Computed values

With hybrid DFT (HSE06), we obtain for 4H-GeC in P63mc (-1% biaxial strain in the (0001) plane) a calculated minimum direct band gap of 4.710 eV.
With DFT (PBEsol), we obtain for Co6TiSiGe5 in P6mm an a-axis length of 4.924 Å, a unit-cell parameter c of 7.618 Å, a crystallographic density D_x of 8.230 g/cc, a mean NN distance of 2.407 Å, a smallest first-neighbour distance of cobalt of 2.370 Å and a maximum distance from Co to its first-shell neighbors of 2.558 Å.
Calculations on ordered MoSe₀.₇₅S₁.₂₅ in Cm, no. 8 (-3.6% biaxial strain in the (100) plane, other dimensions held) with DFT (LDA) yield a directional harmonic mean hole mass ⟨1/m_h*⟩⁻¹ of 1.044 m0.
With SevenNet-0 (machine-learned potential), we obtain for MgO₂Pt in R3̄m, no. 166 (+2% uniaxial strain along [11-20]) a strain energy of 0.560 meV per atom and a uniaxial stress (+ tensile, − compressive) of 0.700 GPa.
Calculations on Ag6InSn in P4/mmm with BLYP (remark: doubtful) yield a DOS near E_F (about ±0.2 eV) of 0.358 states/eV per atom.
Calculations on Co₃Cu₃Pt₂ in P4̄m2, no. 115 (+2.25% uniaxial strain along [001]) with MACE-MPA-0 (machine-learned potential) yield an atomic volume of 12.7 Å³/atom.
Calculations on ordered Hf₀.₅Ti₀.₅O₂ in R3̄m, no. 166 with hybrid DFT (HSE06) yield a calculated band-gap energy of 2.99 eV. When Hf0.5Ti0.5O2 (orthorhombic, Pbcn) is measured, the optical gap is 3.42 eV (nanostructure, nanocrystalline sputtered film, allowed indirect transition, optical transmission).
With SevenNet-l3i5 (machine-learned potential), we obtain for Co₆NiPt in P6̄m2, no. 187 a C44 of 55.55 GPa, a Poisson's ratio ν_H in the Hill approximation of 0.332, a longitudinal sound speed in the polycrystalline material of 5.055 km s⁻¹, a shear sound speed (polycrystalline) of 2.533 km s⁻¹ and a θ_D from the mean sound velocity of 374.7 K.